- diamond cubic silicon [Fd-3m], Cl_i–S_Si complex, charge 0, spin 1/2, about Cs symmetry, nucleus: Si with 4 Si at 2.35 to 2.36 Å, 5.57 Å from the atom with the most spin: HSE06 spin density integrated over the atom's Voronoi cell 0.021 electrons, PAW-sphere s spin population of the atom 0.004 electrons, integrated p spin density inside the atomic PAW sphere 0.006 electrons